Computed values

[PBEsol] ScAl2N3 (space group I-4m2) (remark: without LO-TO splitting): highest zone-center phonon frequency = 746 cm⁻¹